{"compound": "beta-Si3N4", "space_group": "P63/m", "system": "interstitial Au, charge +1, no free-carrier scattering, 1e20 defects/cm³", "method": "r²SCAN + T-matrix and Boltzmann transport", "remark": "this method missed its lab check on dopants that give free carriers; the defect's scattering is probably a little low; this method makes the pure crystal's conductivity far too high", "mean phonon-defect scattering rate (2 THz) [ns⁻¹]": 15, "mean phonon-defect scattering rate (3 THz) [ns⁻¹]": 440, "mean phonon-defect scattering rate (4 THz) [ns⁻¹]": 32, "mean phonon-defect scattering rate (6 THz) [ns⁻¹]": 35, "mean phonon-defect scattering rate (8 THz) [ns⁻¹]": 23, "mean phonon-defect scattering rate (12 THz) [ns⁻¹]": 33}
{"compound": "zinc-blende Ge0.5Si0.5", "system": "Fe_Si defect, ordered model, charge -2, 4 unpaired electrons, no free-carrier scattering, 1e20 defects/cm³", "method": "HSE06 (partly with r²SCAN force constants) + T-matrix and Boltzmann transport", "remark": "the same calculation in r2SCAN missed its lab check on dopants that give free carriers; leaves out scattering by the defect's spin or reorientation; the real, disordered material conducts heat much less well", "mean phonon-defect scattering rate (0.5 THz) [ns⁻¹]": 0.041, "mean phonon-defect scattering rate (1 THz) [ns⁻¹]": 0.75, "mean phonon-defect scattering rate (1.5 THz) [ns⁻¹]": 5.6, "mean phonon-defect scattering rate (2 THz) [ns⁻¹]": 100, "mean phonon-defect scattering rate (3 THz) [ns⁻¹]": 120, "mean phonon-defect scattering rate (4 THz) [ns⁻¹]": 77}